Calculations on V9S8 (P1) with DFT (r2SCAN) yield an average Bader volume per V atom of 10.7 Å³ and an average Bader volume per S atom of 23.1 Å³.

With r2SCAN+rVV10 shifted to the HSE06 gap, we obtain for C14H10Cl2N2 (P21/c) a direct absorption onset at α = 1 μm⁻¹ of 3.14 eV, a calculated absorption onset relative to the band gap of 0.22 eV, a direct absorption onset at α = 10 μm⁻¹ of 3.17 eV, an α at 589 nm (direct transitions only) of 0.00 per μm and an ideal PCE at 0.5 μm absorber thickness (direct transitions only) of 2.9 %.